Computed values

elementary step CH$_2$CHO* + * → CH$_2$CO* + H* on Ru(0001) by non-spin-polarized r²SCAN+rVV10//rev-vdW-DF2 in VASP (remark: the same calculation in rev-vdW-DF2 missed its lab check; these minima needn't be the lowest) → forward activation energy from the local minimum immediately preceding the transition state 0.160 eV, barrier of the reverse reaction from the nearest minimum on the product side of the transition state 0.560 eV
elementary step Al(CH$_3$)$_2$Cl* + * → Al(CH$_3$)$_2$* + Cl* on Rh(211) by non-spin-polarized r²SCAN+rVV10//rev-vdW-DF2 (remark: the same calculation in rev-vdW-DF2 missed its lab check; these minima needn't be the lowest) → forward activation energy from the local minimum immediately preceding the transition state 0.056 eV, barrier of the reverse reaction from the nearest minimum on the product side of the transition state 0.153 eV